First-principles data

disordered RuO2 layer on Ru(0001), with 3.8 OH per nm² (a model of ruthenium's native oxide) versus amorphous SiO2 with 4.1 OH per nm², initial uptake of HfCl4 after the inhibitor aniline (100 Pa; a full layer wherever it stays), precursor at 10 Pa
functional: transition-state theory on optB88-vdW//r²SCAN+rVV10 (no better than guessing on published processes)
remark: r2SCAN+rVV10 missed its lab check on sticking probabilities; first steps on ideal surfaces, not a film's selectivity; one patch of a glass that a learned potential made; the limits are for a further step that takes 1 s or no time; the slab has a lower form; this approach missed its lab check on selectivity; uptake on oxidised Ru is rough
lower limit of the base-10 logarithm of the rate of uptake on oxidised Ru relative to that on SiO<sub>2</sub> at 250 °C: -14.3
lower limit of the base-10 logarithm of the rate of uptake on oxidised Ru relative to that on SiO<sub>2</sub> at 350 °C: -14.1
upper limit of the base-10 logarithm of the uptake rate on oxidised ruthenium relative to SiO<sub>2</sub> at 250 °C: -10.3
upper limit of the base-10 logarithm of the uptake rate on oxidised ruthenium relative to SiO<sub>2</sub> at 350 °C: -9.5